{"formula": "Rb3Ac2BiS6 (rubidium actinium bismuth sulfide)", "sg": "C2/m, No. 12", "case": "H at an interstitial site", "xc": "r2SCAN+rVV10 with HSE06 band edges", "(+/-) thermodynamic transition level above the valence band edge [eV]": 2.14, "(+/-) thermodynamic transition level below the conduction band edge [eV]": 1.62}
{"formula": "I1 K3 O1", "sg": "Pm-3m, No. 221", "case": "interstitial O", "xc": "r2SCAN+rVV10 with HSE06 band edges", "remark": "further charges may be stable", "unpaired electron number in the q = 0 state": 0.00, "unpaired electron number in the q = -1 state": 1, "unpaired electron number in the q = -2 state": 0.00}
{"formula": "GaAlF6 (gallium aluminum fluoride)", "sg": "R-3, No. 148", "case": "(11-20) slab, top layer 2 F, then F", "xc": "r²SCAN", "surface formation energy [J/m^2]": 0.98}
{"formula": "O9 Ta2 Te2", "sg": "P21/c, No. 14", "case": "Te-on-Ta antisite defect, 4e (0.37, 0.0, 0.6)", "xc": "r2SCAN with HSE06 band edges", "(+/-) thermodynamic transition level above the valence band edge [eV]": 2.77, "(+/-) thermodynamic transition level below the conduction band edge [eV]": 1.91}
{"formula": "Hg2BeTe3", "sg": "Cmc21", "case": "Li on Be's site", "xc": "HSE06", "(0/-) thermodynamic transition level above the valence band edge [eV]": 0.02, "(0/-) thermodynamic transition level below the conduction band edge [eV]": 1.20}
{"formula": "Br2 H1 La1", "sg": "P63/mmc, No. 194", "xc": "r2SCAN+rVV10", "exfoliation energy [meV/Å^2]": 12.5, "energy of exfoliation [meV per atom]": 45, "monolayer ionization potential [eV]": 7.50, "single-layer electron affinity [eV]": 3.14}
{"formula": "BaMg2OsH8 (barium magnesium osmium hydride)", "sg": "P42/mmc, No. 131", "case": "(102) slab, top layer half a layer of H, then Mg, from the bulk band edges", "xc": "HSE06", "ionization energy [eV]": 5.46}
{"formula": "Cu3 P1 S2 Se2", "sg": "Pmn21, No. 31", "case": "Mg on the Cu site, 2a position (0, 0.17, 0), optimal growth conditions for forming this defect", "xc": "r2SCAN with HSE06 band edges", "formation energy at the VBM for charge state +1 [eV]": 0.39}